Computed values

compound, space group, system, theory, remark, surface energy per unit area [J m⁻²]
PtSbAs, P21/c, "(110)-oriented surface, slab thickness = 8.8 Å", DFT (PBEsol), -, 1.3
CsYbS2, R-3m, "(11-20)-oriented surface, slab thickness = 7.9 Å", MS2, doubtful: it includes the strain energy of another functional's geometry, 0.5
Mg2YPd, Cmcm, "(001) surface, 12.4 Å film", DFT (PBEsol), -, 1.0
Y2Cr2CSi2, C2/m, "(100) surface, 4.3 Å film", SevenNet-0 (machine-learned potential), -, 2.2
Ca2RhZn3, P63/mmc, "(10-10)-oriented surface, slab thickness = 9.2 Å", DFT-LDA, doubtful: it includes the strain energy of another functional's geometry, 1.3
BaY4In5, P4/mmm, "(101)-oriented surface, slab thickness = 11.1 Å", DFT (PBEsol), -, 1.1
Co2SnGe, P21/c, "(001)-oriented surface, slab thickness = 5.4 Å", r2SCAN meta-GGA, doubtful, 1.2
GaAl3As2Sb2, P3m1, "(11-20)-oriented surface, slab thickness = 4.2 Å", DFT (PBEsol), -, 0.5
Ta3Cr, P4/mmm, "(110)-oriented surface, slab thickness = 8.9 Å", HSE06 hybrid DFT, doubtful: it includes the strain energy of another functional's geometry, 2.7
Sc2MnGe2, P4/mbm, "(100)-oriented surface, slab thickness = 9.8 Å", HSE06 hybrid DFT, not the ground state; doubtful: it includes the strain energy of another functional's geometry, 1.6
Ba2SrMg, P4mm, "(110)-oriented surface, slab thickness = 15.0 Å", DFT-LDA, doubtful: it includes the strain energy of another functional's geometry, 0.6
Pd5CuIn4, P4/mmm, "(110) surface, 4.5 Å film", SOGGA, doubtful: it includes the strain energy of another functional's geometry, 1.2
MgHg2S3, Cmc21, "(100)-oriented surface, slab thickness = 6.1 Å", HSE06 hybrid DFT, -, 0.2
Pt2AuSn4, R-3m, "(0001)-oriented surface, slab thickness = 9.2 Å", PET-OMat-S (machine-learned potential), -, 0.7
YAgSe2, P212121, "(001)-oriented surface, slab thickness = 6.8 Å", r²SCAN+rVV10+SOC, doubtful: it includes the strain energy of another functional's geometry, 0.6
Mo3Cr4, I4/mmm, "(110)-oriented surface, slab thickness = 10.5 Å", DFT (PBEsol), -, 3.1